First-principles data

With DFT-r2SCAN, we obtain for a (1 0 1)-oriented surface of Cu4PtRh [P4/mmm, tetragonal] (10.5-Å-thick slab) a density of states within about 0.2 eV of the Fermi level of 0.725 states/eV per atom.
Calculations on the (110) surface of Zn2OSe [I-42d] (7.2 Å film) with DFT-HSE06 yield an electron affinity of 3.88 eV.
Calculations on a 2D form of CoSe [R-3m, rhombohedral] (1 ML) with DFT (LDA) yield a density of states within about 0.2 eV of the Fermi level of 0.905 states/eV per atom.
Calculations on CuNiSrSi [P-6m2, hexagonal] with MS-PBEl yield a density of states within about 0.4 eV of the Fermi level of 0.473 states/eV per atom.
In experiments on the (110) surface of InP (F-43m), the surface energy is 0.86 J/m² (single crystal, (110) face, indentation bend fracture). Calculations on a (1 1 0)-oriented surface of InP (18.7-Å-thick slab) with DFT-r2SCAN yield a surface energy of 0.73 J/m².
Calculations on TiAl5 [Cmmm] with PET-OMAD-S (machine-learned potential) yield a formation energy of -0.23 eV per atom.
With DFT-r2SCAN, we obtain for the (100) surface of TlCu3Se2 [C2/m] (13.8 Å film) a theoretical smallest direct gap of 0.360 eV.
Calculations on neutral Cu_Ta (next to 8 Al and 4 Cu) in Al5CuTa2 [P4/mmm, tetragonal] (32-atom supercell, elemental reference states) with DFT-PBEsol yield a formation energy of 0.40 eV.
Calculations on a (1 0 0)-oriented surface of MoNaKO2F4 [P4/nmm, tetragonal] (6.0-Å-thick slab) with BEEF-vdW yield a theoretical band gap of 2.48 eV.
Calculations on a 2D form of LiO2Cl [P42/ncm, tetragonal] (1 ML) with DFT (LDA) yield an electron affinity of 1.88 eV.
With HSEsol, we obtain for Pb8SeS5Te2 [Fmm2, orthorhombic] (remark: doubtful: it includes the strain energy of another functional's geometry) an energy of mixing from Pb4Se3Te and Pb4S3Te in the Fmmm structure of 1.871 meV/atom.
Calculations on InTi2 [Cmcm, orthorhombic] with DFT-PBEsol yield a lowest optical phonon at the zone centre (negative if imaginary) of 28.45 cm⁻¹.
Calculations on a neutral Pd vacancy (site 3 of 4) in Ca2Pd9Bi [P4/mmm] (24-atom cell, from the pure elements) with DFT-PBEsol yield a formation energy of 1.32 eV.
Calculations on Al4Pt7Ni [Pm, monoclinic] with DFT-r2SCAN yield a formation energy of -0.87 eV per atom.
Calculations on neutral Vac_Si in ordered Ge0.8Si0.2 [I41/amd, tetragonal] (supercell of 50 atoms) with r²SCAN+rVV10 (remark: doubtful) yield a net spin moment of the cell of 0.250 μB and a largest spin moment on one atom of 0.019 μB.
Calculations on neutral Vac_Mn (site 2 of 2) in Mn2MgP2O8F2 [P1, triclinic] (supercell of 30 atoms) with DFT-HSE06 yield a mean outward shift of the defect site's first shell of neighbours of 0.177 Å and a largest shift of a host atom of 1.370 Å.
With vdW-DF-cx, we obtain for RbKCs2Te6 [Cm, monoclinic] a formation energy of -0.86 eV per atom.
Calculations on a neutral Li-on-Mn antisite in Li2ScMnS4 [P2/m] (32-atom cell, from the pure elements) with DFT-PBEsol yield a formation energy of -1.06 eV.
With DFT (LDA), we obtain for Si_Ge (site 2 of 3) in CaGeO3 wollastonite [P-1, triclinic] (1-in-6 replacement) (remark: doubtful: it includes the strain energy of another functional's geometry) a substitution energy of -4.07 eV.
Calculations on Al_Ti in 1T-TiTe2 [P-3m1, trigonal] (1-in-9 replacement) with OFR2 (remark: doubtful: it includes the strain energy of another functional's geometry) yield a substitution energy of 1.67 eV.
With HSEsol, we obtain for a (1 0 0)-oriented surface of ScGeTaO6 [P42nm, tetragonal] (4.6-Å-thick slab) an electron affinity of 3.70 eV.
Calculations on a neutral Ba vacancy (next to 3 Ag and 4 Cu) in Ba4Ag3Cu [Pmm2] (32-atom cell) with vdW-DF2 yield a density of states within about 0.4 eV of the Fermi level of 0.753 states/eV per atom.
Calculations on a (1 0 0)-oriented surface of Ga2Ni2Sr [P4/nmm, tetragonal] (8.4-Å-thick slab) with DFT-PBEsol yield a work function of 3.60 eV.
With BEEF-vdW, we obtain for SnCd2SiAs4 [I-42m, tetragonal] a density of states within about 0.4 eV of the Fermi level of 0.156 states/eV per atom.
With DFT-r2SCAN, we obtain for Zn2GeO4 [R-3] (remark: doubtful) a hole mass (harmonic mean over directions) of 3.468 m_e.
With MS0, we obtain for SnRbCl3 [Amm2, orthorhombic] a hole mass (harmonic mean over directions) of 0.099 m_e.
With rVV10, we obtain for a 2D form of Pb2GeBr6 [P-31m, trigonal] (4 ML) a theoretical band gap of 2.14 eV.
Calculations on the (010) surface of In3Se4 [C2/m] (9.9 Å film) with DFT (LDA) (remark: doubtful: it includes the strain energy of another functional's geometry) yield a surface energy of 0.59 J/m².
With DFT-HSE06, we obtain for a (11-20)-oriented surface of AuCs5As2 [R-3m, rhombohedral] (6.1-Å-thick slab) an ionization potential of 1.43 eV.
With DFT-HSE06, we obtain for Hg_Cd (site 2 of 2) in ZnCdMg2S4 [P3m1, trigonal] (1-in-6 replacement) a theoretical widest gap near the Fermi level of 2.597 eV and a theoretical gap between filled and empty levels of 2.597 eV.
With DFT-HSE06, we obtain for a (0 0 1)-oriented surface of W2P3 [C2/m, monoclinic] (7.6-Å-thick slab) a theoretical band gap of 0.00 eV.
With MACE-MPA-0+D3(BJ) (machine-learned potential), we obtain for Ba2In2O5 [C2/m] (remark: without LO-TO splitting) a highest zone-center phonon frequency of 533 cm⁻¹.